[r2SCAN+rVV10 shifted to the HSE06 gap] Cu2RbI3 in #63: refractive index at long wavelengths = 2.05, electronic permittivity = 4.20, refractive index at 589 nm = 2.12, birefringence at long wavelengths = 0.049, birefringence at 589 nm = 0.063, Abbe number = 19
[r2SCAN+U+rVV10] Cr2NaK3Cl9 in #164: electrons per atom (filled shells, K 3p) = 6.0, band centre from the valence band top (filled shells, K 3p) = -13.73 eV, electrons per atom (filled shells, Cr 3d) = 4.5, band centre from the valence band top (filled shells, Cr 3d) = -3.24 eV, electrons per atom (filled shells, Cl 3p) = 5.6, band centre from the valence band top (filled shells, Cl 3p) = -3.62 eV
[HSE06] C12H16N2O4 in P21/c: computed least direct gap = 4.37 eV, computed band gap with spin-orbit coupling = 4.37 eV
[r²SCAN] AlAg2Sr in #62: resistivity times mean free path along worst axis = 61.7 ×10⁻¹⁶ Ω m²
[r²SCAN] CsCl-type RhFe: mean Bader basin volume (Fe) = 10.3 Å³, mean Bader basin volume (Rh) = 16.5 Å³
[r²SCAN] IrPtLi4O6 in #5: distance to the next valence band of its spin = 0.08 eV
[r2SCAN+rVV10] Sn2PbI6 in #166: mean electron effective mass = 0.41 electron masses
[r2SCAN+rVV10 shifted to the HSE06 gap] La2GeBr2 in #164: refractive index at 589 nm (across c) = 2.43, refractive index at 589 nm (along c) = 3.28
[r²SCAN] Gd2SCl4 in C2/c: bulk over shear modulus = 2.29, longitudinal sound speed = 4.10 km/s, transverse sound speed = 2.15 km/s, mean sound speed = 2.41 km/s, Debye temperature = 249 K, minimum lattice thermal conductivity = 0.56 W/(m K)
[r²SCAN] Pt3Pd4V2 in #12: plasma frequency = 2.57 eV, rms Fermi velocity = 2.15 ×10⁵ m/s, resistivity times mean free path = 17.9 ×10⁻¹⁶ Ω m², lowest plasma frequency = 1.94 eV, highest plasma frequency = 3.38 eV, resistivity times mean free path along best axis = 10.7 ×10⁻¹⁶ Ω m²
[r2SCAN+rVV10] PaO2Cl in #63: field gradient Vzz (Pa) = 36.8 ×10²¹ V/m², field gradient's asymmetry (Pa) = 0.03, field gradient Vzz (Cl) = -4.73 ×10²¹ V/m², field gradient's asymmetry (Cl) = 0.53, quadrupole coupling size (Cl) = 9.35 MHz, highest NQR line (Cl) = 4.89 MHz
[r2SCAN+rVV10] TcCu2Br6 in #148: hole mass (in the ab plane) = 2.0 m_e, hole mass (along c) = 25 m_e
[r²SCAN] In3AuY2 in #25: nearest neighbours (Au–In) = 2.73 Å, nearest neighbours (In–In) = 2.82 Å, nearest neighbours (Y–In) = 3.21 Å, nearest neighbours (Y–Au) = 3.22 Å
[r²SCAN] Fe2VS4 in P-1: states at the Fermi level per eV per atom of its element (Fe 3d) = 0.63, states at the Fermi level per eV per atom of its element (V 3d) = 0.92, states at the Fermi level per eV per atom of its element (S 3p) = 0.20
[r²SCAN] AlNi4La in #65: colour CIELAB (L*) = 82, colour CIELAB (a*) = 0.00, colour CIELAB (b*) = 5, colour CIELAB (C*) = 5
[r2SCAN+rVV10] C18H34N4O10U in #2: energy above hull = 236 meV/atom, cohesive energy = 4.49 eV/atom, density = 1.98 g/cm³, formation energy with spin-orbit coupling = -0.433 eV/atom
[r2SCAN+U+rVV10] NiYRbCl6 in #149: volume = 29.7 Å³ per atom
[r²SCAN] Ag2BaO3 in #59: daylight through a 10 nm film = 73 %, width of hyperbolic range = 2.41 eV, mean interband ε2 from 800 to 2500 nm = 3.1
[r²SCAN] NiGe in P6/mmm (remark: metallic, and in good metals electrons carry most of the heat): bulk over shear modulus = 2.36, longitudinal sound speed = 5.50 km/s, transverse sound speed = 2.87 km/s, mean sound speed = 3.21 km/s, Debye temperature = 397 K, minimum lattice thermal conductivity = 1.1 W/(m K)
[r2SCAN+SOC] BiCuOSe in P4/nmm: valence spin splitting = 0.00 meV, valence spin splitting coefficient α = 0.00 eV Å, conduction spin splitting = 0.00 meV, conduction spin splitting coefficient α = 0.00 eV Å
[r²SCAN] InCuPdBa in #160: bulk modulus = 51 GPa
[r2SCAN+U shifted to the HSE06 gap] VBaTlF6 in #156: refractive index at long wavelengths = 1.68, electronic permittivity = 2.81, refractive index at 589 nm = 1.69, birefringence at long wavelengths = 0.028, birefringence at 589 nm = 0.029, Abbe number = 56
[HSE06] GeSi2Se6 in #15: computed band gap = 2.08 eV
[r2SCAN+U] CoZnF6 in #148: hole mass (in the ab plane) = 11 m_e, hole mass (along c) = 33 m_e
[r2SCAN+rVV10] C9H4Ag2N2O3 in #15: energy above hull = 589 meV/atom, cohesive energy = 5.03 eV/atom, density = 2.66 g/cm³
[r2SCAN+U] MoLuRa2O6 in #71: electrons per atom (filled shells, O 2p) = 5.1, band centre from the valence band top (filled shells, O 2p) = -3.49 eV
[r2SCAN+rVV10] Ba5Sn2P6 in Pbam: mean Bader charge (Ba) = 1.35 e, mean Bader charge (Sn) = 0.80 e, mean Bader charge (P) = -1.39 e
[r2SCAN+rVV10] BaSr2Al2Sb4 in C2/m: bulk modulus = 34 GPa
[r²SCAN] GaCrY2C in #123: nearest neighbours (Cr–C) = 1.96 Å, nearest neighbours (Y–C) = 2.48 Å, nearest neighbours (Y–Ga) = 3.16 Å
[r²SCAN] GaHf in #141: colour CIELAB (L*) = 72, colour CIELAB (a*) = 6, colour CIELAB (b*) = 2, colour CIELAB (C*) = 6
[r²SCAN] K2GeO3 in #36: mean electron effective mass = 0.48 electron masses
[r²SCAN] Zr6C3ON2 in #12: absorption of a small sphere in water (400 to 700 nm) = 32 μm²/μm³, absorption of a small sphere in water (700 to 1350 nm) = 5.4 μm²/μm³